LDA (VWN) run on ordered Hf0.5Zr0.5Se2 (C2/m) (remark: doubtful: the gap is so narrow that the bands may be crossed or inverted) finished: calculated minimum direct band gap = 0.035 eV
MACE-MPA-0 (machine-learned potential) run on InYN2 (P4/mmm) finished: elastic modulus C44 = 85.98 GPa, Poisson's ratio νH in the Hill approximation = 0.244, longitudinal wave speed cL in a polycrystal = 6.272 km s⁻¹, S-wave velocity of the polycrystalline material = 3.649 km s⁻¹, Debye temperature from elastic constants = 500.1 K